crystal & symmetry & case & method & remark & result \\
\hline
rutile GeO2 & P42/mnm & Ru on Ge's site, charge 0, spin 1, about D2h symmetry & PBEsol on HSE06 geometries & - & net spin on all the Ge atoms 0.01 electrons; net spin on all the O atoms 0.67 electrons; net spin on all the Ru atoms 1.32 electrons \\
hexagonal lanthana & - & complex of a germanium-for-lanthanum substitution and a hydrogen interstitial, +1 charge state, S = 1/2, symmetry close to Cs & HSE06 & this charge is never the stable one & net spin on all the Ge atoms 0.34 electrons; net spin on all the H atoms 0.10 electrons; net spin on all the La atoms 0.05 electrons; net spin on all the O atoms 0.50 electrons \\
alpha-quartz silicon dioxide & - & complex of a germanium-for-silicon substitution and a sodium interstitial, spin-1/2 center with charge 0 and roughly C1 symmetry & r2SCAN on HSE06 geometries & this charge is never the stable one & net spin on all the Ge atoms 0.50 electrons; net spin on all the Na atoms 0.00 electrons; net spin on all the O atoms 0.49 electrons; net spin on all the Si atoms 0.01 electrons \\
zinc-blende SiGe & F-43m & manganese-for-silicon substitution, ordered alloy phase, nearly tetrahedral (~Td) spin-5/2 center, charge state -2 & PBEsol on HSE06 geometries & - & net spin on all the Ge atoms 0.42 electrons; net spin on all the Mn atoms 4.12 electrons; net spin on all the Si atoms 0.46 electrons \\